harmonic transition-state theory on rev-vdW-DF2 predicts that the reaction Rh(Cp)* + O* → Rh* + cyclo[CH(O)CHCHCHCH]* on Rh(211) (remark: this method missed its lab check on barriers; the saddle is only one stage's, and another may be higher; a much lower path may exist; DFT didn't follow the whole path) has a base-10 logarithm of the per-site forward rate constant in s⁻¹ at 200 °C and unit coverages of -11.0, a base-10 logarithm of the per-site forward rate constant in s⁻¹ at 300 °C and unit coverages of -6.8, a base-10 logarithm of the per-site forward rate constant in s⁻¹ at 400 °C and unit coverages of -3.8 and a log10 k_b (s⁻¹ per site, unit coverages) at 300 °C of 3.1.